amorphous Al$_{2}$O$_{3}$ with 7.2×10¹⁴ OH/cm², reaction MoF6 → MoF5* + F* at a full inhibitor layer of ethanol (bound by EtOH + OH* → C2H5O* + H2O; 5.4 per nm²), less one molecule per cell,, 1.11 nm² supercell; optB88-vdW//r2SCAN+rVV10 (remark: not checked against measurements; one patch of a glass that a learned potential made; the inhibitors move aside, over an unknown barrier; the slab has a lower form); inhibitor-induced shift in transition-state energy (inhibited minus uninhibited surface, each at its best site) 1.15 eV